DFT results

HSE06 hybrid DFT gives Ru incorporated on the Rh sublattice in tetragonal HfRh2Ga intermetallic (space group I4/mmm, tetragonal) (1 in 16) a ΔE_sub of 0.50 eV. HSE06 hybrid DFT gives a (1 1 0)-oriented surface of monoclinic Sr4Cu2Al3 intermetallic (space group C2/m, monoclinic) (11.7 Å film) (remark: doubtful: it includes the strain energy of another functional's geometry) a surface energy σ of 0.70 J/m2. RS-DDH gives V substituting for W in WMoSe2Te2 (space group P-3m1) (1 in 6) a theoretical widest band gap in the vicinity of the Fermi level of 0.430 eV and a theoretical gap between the highest occupied and lowest unoccupied levels of 0.000 eV. vdW-DF-cx gives Al incorporated on the Zn sublattice (site 1 of 2) in tetragonal CrZn6 intermetallic (space group I4/mmm, tetragonal) (1 in 24) an average DOS within approximately ±0.4 eV of the Fermi level of 0.415 states/eV per atom, a DOS spin polarization near EF of -16.37 %, a cell spin magnetic moment of 0.805 μB and a maximum spin magnetic moment on a single atom of 1.261 μB. DFT (PBEsol) predicts that a (11-20)-oriented surface of hexagonal ZrIrAs (zirconium iridium arsenide) (space group P-6m2, hexagonal) (4.3 Å film) has a surface energy σ of 1.87 J/m2. r2SCAN meta-GGA gives orthorhombic CrIr2Rh intermetallic (space group Ama2, orthorhombic) a volume of 13.7 A^3/atom. HSE06 hybrid DFT predicts that Ag2InGaGeO6 (space group C2) has a theoretical band gap Eg of 2.18 eV. DFT (PBEsol) gives Hf substituting for Pt in PtTe2 (space group P-3m1) (1 in 9) a ΔE_sub of 0.14 eV.